DFT results

| Compound | Symmetry | System | Theory | Remark | Result |
|---|---|---|---|---|---|
| single Rh adatom on α-cristobalite SiO2(101) with 4.9 Si-CH3 per nm² | - | unreacted with the surface | HSE06+D3(BJ)//r2SCAN+rVV10 | the same calculation in r2SCAN+rVV10 missed its lab check; an atom lies within the surface | atomic binding energy to the surface, referenced to the atom in vacuum (positive if bound) 1.28 eV |
| a free-standing (100) film of 6 cation layers cut from non-polar orthorhombic (Pbcn) HfO2 | - | indexed on a 4.9 × 5.7 × 5.2 Å cell, in-plane lattice relaxed, with areas as cut, bare | r2SCAN+rVV10 | not checked against measurements | layer-averaged bond length for cation layer 1 (layer 1 outermost, both faces averaged) 2.008 angstrom; layer-averaged bond length for cation layer 2 (layer 1 outermost, both faces averaged) 2.087 angstrom; layer-averaged bond length for cation layer 3 (layer 1 outermost, both faces averaged) 2.089 angstrom |
| zinc-blende SiGe | F-43m | B on Ge's site next to interstitial H, an ordered alloy, charge -1, spin 1/2, about C3v symmetry, nucleus: Si with 4 Ge at 2.39 to 2.41 Å, 3.71 Å from the atom with the most spin, mean of 3 alike | PBEsol on HSE06 geometries | this charge is never the stable one; probably depends on the cell's size | integrated spin magnetization in the atom's Voronoi volume 0.023 electrons |
| a-InGaZnO (In:Ga:Zn = 4:2:3) with one O atom replaced by F | - | at an O site originally bonded to Ga at 1.80 Å, Zn at 1.89 Å, In at 2.14 Å, Fermi level at the conduction band minimum, against ½F2 and ½O2 | HSE06 (relaxed in HSE06) | a learned potential made the glass; not checked against measurements; one site in one model | charged-state formation energy (q = +1) -0.60 eV |
| wurtzite AlN doped with Sc (33.3% of all cation sites), with the dopants restricted to alternating c-planes | - | stress-free, Al32Sc16N48 cell, single domain | PBEsol | - | 33 component of the piezoelectric strain tensor d 18.4 pm/V; 31 component of the piezoelectric strain tensor d -7.1 pm/V; 15 component of the piezoelectric strain tensor d -3.5 pm/V; d33,f of a substrate-clamped film along the c axis 9.82 pm/V |
| reaction MoO2I2* + Si* → MoO2I* + SiI* on the Mo(110) surface | - | - | rev-vdW-DF2 | this method missed its lab check | transition-state energy relative to the separately adsorbed reactants 1.45 eV |
| the transition state for diffusion of O into the Rh(111) surface | - | 1.8 O atoms/nm², between its most stable site up to 2.15 Å deep and that 2.15 to 4.3 Å deep | rev-vdW-DF2 | - | height h of O above the top atoms of the bare surface -1.94 angstrom; O–Rh nearest-neighbour distance 1.90 angstrom; net Bader charge of O -0.79 e |
| bare Ru(0001) surface | - | HfCl4 adsorbed on a full inhibitor layer of bis(dimethylamino)dimethylsilane (bound by SiMe2(NMe2)2 → SiC6H17N2* + ½ H2; 1.9 per nm²), 1.57 nm² cell | r2SCAN+rVV10 | - | shortest hafnium–nitrogen distance, from the molecule to an inhibitor 2.40 angstrom; elevation of the precursor's Hf above the highest non-hydrogen atom of the undisturbed layer 0.0 angstrom; net Bader charge on the adsorbed molecule -0.14 e |
| an O vacancy in amorphous In-Zn oxide (In:Zn = 2:1) | - | 168-atom sample no. 3, Fermi level at the conduction band minimum, against ½O2 | DD-PBE0 | a learned potential made the glass; not checked against measurements | E_form (q = 0, most stable site) 2.06 eV |
| Ca-doped wurtzite Al0.67Sc0.33N with 6.25% cation substitution and compensating N vacancies on 2.08% of N sites | - | stress-free, one quasi-random Al29Sc16Ca3N47 cell, uniform polarization reversal through the layered hexagonal structure | PBEsol | the same calculation in r2SCAN+rVV10 missed its lab check; real films switch at far lower fields | forward-switching intrinsic E_c, from the steepest gradient of the energy–polarization path 9.8 MV/cm; intrinsic coercive field for backward switching, from the steepest slope of the energy path 5.6 MV/cm |
| InGaZnO4 | P2/m | N–N complex (N_O–N_O), with its cations ordered, in its lowest form at each charge | HSE06 | the spin is unsure; the supercell may bias an open shell's anisotropy; its two charges lie on unlike sites or axes; a charge isn't stable at this strain; not checked against measurements | CTL (+2/+1) referenced to the valence band edge, cell volume changed hydrostatically by +1.5% 2.208 eV; defect level E(+2/+1) − E_v, (001) biaxial strain of +2% 2.280 eV |
| gas-phase ion-pair dissociation e⁻ + CH2ClI → CHClI⁺ + H⁻ + e⁻ | - | - | PBE0-D3(BJ)//ωB97X-D3(BJ) | not checked against measurements | reaction threshold energy from thermochemistry at 0 K 11.37 eV |
| interstitially incorporated Cu in amorphous ZrSiO4 | - | charge +2, Fermi level at mid-gap, mean over cells' lowest sites | r²SCAN | not checked against measurements; a learned potential made the glass | E_sol (ref. bulk Cu) 0.98 eV; solution energy referenced to the isolated Cu atom -2.92 eV |
| freestanding ZrO2 membrane with (111) faces and 5 cation layers, derived from the polar oIII polymorph (Pca2_1) | - | polar axis c, with 4 × (O added as a peroxide) on each face per 46 Å² cell | r2SCAN+rVV10 | not checked against measurements | eff. coordination no., cation layer 1 from the positive-polarization side 7.5; eff. coordination no., cation layer 2 from the positive-polarization side 6.4; eff. coordination no., cation layer 3 from the positive-polarization side 6.5; eff. coordination no., cation layer 4 from the positive-polarization side 6.3; eff. coordination no., cation layer 5 from the positive-polarization side 7.3 |
| Fe substitution at Mo paired with a neighbouring H adatom, free-standing 2D 2H-MoS2 | - | - | HSE06 | such sites, shapes and spins missed their lab check | shortest Fe–S interatomic distance at charge +1 2.26 angstrom; Q_B(Fe) at q = +1 0.92 e; shortest H–S interatomic distance at charge +1 1.35 angstrom; height of the H atom above the outermost atomic plane (q = +1) 1.18 angstrom; Q_B(H) at q = +1 0.05 e; shortest Fe–S interatomic distance at charge 0 2.23 angstrom |
| Σ77 (645)[11-2] symmetric tilt grain boundary in diamond-cubic Si | - | - | HSE06 | not checked against measurements; may depend on the cell's size | σ_GB (grain boundary energy) 0.834 J/m² |